Calculations on La₁₀Ge₃P₃ in P6̄2m with r2SCAN meta-GGA yield an average volume per atom of 28.9 Å³/atom.
Calculations on NiPd₃ in Pmm2 with HSE06 hybrid DFT yield a theoretical E_gap of 0.00 eV.